DFT results

Formula & Symmetry & Functional & Remark & B$_{0}$ [GPa] \\
\hline
MgCdSSe & Pm, no. 6 & SevenNet-l3i5 (machine-learned potential) & - & 47 \\
half-Heusler LiMgBi & - & PBEsol & - & 34 \\
NaAg$_{3}$ZrS$_{4}$ & P$\bar{4}$3m, no. 215 & r2SCAN & - & 35 \\
TaRh8 & I4/mmm & PET-OMat-S (machine-learned potential) & - & 241 \\
Al$_{6}$P$_{5}$As & C2, no. 5 & r2SCAN & - & 88 \\
Mn8Co & I4/mmm & PBEsol & not the ground state; doubtful & 310 \\
NaAgIn$_{2}$Te$_{4}$ & I$\bar{4}$2m, no. 121 & PBEsol & - & 33 \\
Ga$_{5}$NAs$_{4}$ & Imm2, no. 44 & PBEsol & - & 79 \\